compound	space group	system	method	remark	result
(111) face of bare aluminum	-	ordered monolayer of the carboxylic acid C7HF5O2 (R-COOH → RCOO* + ½ H2, R = pentafluorophenyl), 3.63 molecules per square nanometre, with 2 in the computational cell	BEEF-vdW on rev-vdW-DF2 geometries	this kind of calculation missed its lab check; such changes were mostly too negative; a thicker slab binds a little more weakly	ΔΦ 0.21 eV
beta-Si3N4	-	(C_Si + Al_Si) complex, M_tot = 2 μ_B at q = +1, M_tot = 1 μ_B at q = 0	r2SCAN + one-dimensional multiphonon theory with HSE06 coupling	the same atoms are lower as another defect; one charge would lose its carrier to a band; from an extrapolated curve; such values missed their lab check badly, and real capture can be far faster	direct multiphonon hole capture cross-section at 300 K, charge state 0 7.2e-22 cm²
PtAl2	Fm-3m	randomly distributed Al vacancies, mean over directions with stationary atoms, defect-to-lattice-site ratio 5.8:100, or 9% of the aluminum positions	LDA + Kubo-Greenwood on PBEsol geometries	over 15% unsure, as the sampled cells differ; spin-orbit coupling, which is left out, would probably raise it; the lattice partly rebuilt itself on relaxing; a cell changed shape, which a film might not allow	residual electrical resistivity 46.0 μΩ-cm; residual electrical resistivity normalized by defect concentration 7.9 μΩ cm per % of sites
amorphous mixed oxide of indium, gallium and zinc in the atomic proportions 1:2:1	-	O atom (bonded to 2 In and 1 Zn; 3.32 Å from the defect) at an O vacancy holding one H (charge +1; as H on metal; the missing O was bonded to 2 In and 1 Ga; nearest metals Ga at 1.9 Å, In at 2.3 Å, In at 2.3 Å, Zn at 3.0 Å and In at 3.7 Å)	LAK on r2SCAN geometries	such values missed their lab check; a learned potential made the glass	¹⁷O quadrupolar coupling constant C_Q -4.57 MHz